GGA-PBE gives KZnAl3Ge (Cmcm) a net magnetic moment μ of 0.00 μB per atom.
r²SCAN+rVV10 predicts that K$_2$SnCl$_6$ (R$\bar{3}$) has a net magnetic moment μ of 0.00 μB per atom.
r²SCAN+rVV10 gives Au$_5$Ga$_4$Sb$_3$ (R$\bar{3}$m) a net magnetic moment μ of 0.00 μB per atom.
r²SCAN predicts that hcp Al has a net magnetic moment μ of 0.00 μB per atom.
r²SCAN predicts that CuAgZn$_4$ (F$\bar{4}$3m) has a net magnetic moment μ of 0.00 μB per atom.
r²SCAN+U predicts that Na$_5$Cr(PO$_4$)$_2$F$_2$ (P$\bar{3}$) (remark: the magnetic order is undecided) has a net magnetic moment μ of 0.17 μB per atom.
r²SCAN predicts that CsAuS (Cmcm) has a net magnetic moment μ of 0.00 μB per atom.
r²SCAN gives Rh$_2$H$_3$ (P$\bar{4}$m2) (remark: the magnetic order is undecided) a net magnetic moment μ of 0.06 μB per atom.
r²SCAN+rVV10 gives CsSrPSe$_4$ (Pnma) a net magnetic moment μ of 0.00 μB per atom.
r²SCAN+rVV10 predicts that CaLa3ON3 (Pmm2) has a net magnetic moment μ of 0.00 μB per atom.
rev-vdW-DF2 gives Li$_2$B$_3$N$_3$Br$_2$ (P321) a net magnetic moment μ of 0.00 μB per atom.
r²SCAN+rVV10 predicts that Y$_3$Rh$_7$Si$_2$ (R$\bar{3}$m) has a net magnetic moment μ of 0.00 μB per atom.
r²SCAN+rVV10 predicts that Ba$_2$CdAs$_2$ (Ibam) has a net magnetic moment μ of 0.00 μB per atom.
r²SCAN predicts that LuAgO$_2$ (P6$_3$/mmc) has a net magnetic moment μ of 0.00 μB per atom.
r²SCAN predicts that hexagonal DyPt₃Be₂ (P6/mmm) (remark: 4f moments left out) has a net magnetic moment μ of 0.00 μB per atom.
r²SCAN+rVV10 gives NaGaSi$_2$N$_4$ (Pc) a net magnetic moment μ of 0.00 μB per atom.
GGA-PBE gives KSrTa$_2$O$_6$ (P4/mmm) a net magnetic moment μ of 0.00 μB per atom.
r²SCAN+rVV10 predicts that CdTi(BO$_3$)$_2$ (R$\bar{3}$) has a net magnetic moment μ of 0.00 μB per atom.
r²SCAN predicts that Mg$_2$BeP$_2$ (P6$_3$/mmc) has a net magnetic moment μ of 0.00 μB per atom.
HSE gives rhombohedral CaSnN₂ (R3̄m) a net magnetic moment μ of 0.00 μB per atom.
r²SCAN gives NaLi2VO4 (I-42m) a net magnetic moment μ of 0.00 μB per atom.
r²SCAN+rVV10 gives CdSbSe (R-3m) a net magnetic moment μ of 0.00 μB per atom.
r²SCAN predicts that LaCoGe2 (R-3m) (remark: the magnetic order is undecided) has a net magnetic moment μ of 0.12 μB per atom.
r²SCAN predicts that Na$_2$SrTa$_2$O$_7$ (I4/mmm) has a net magnetic moment μ of 0.00 μB per atom.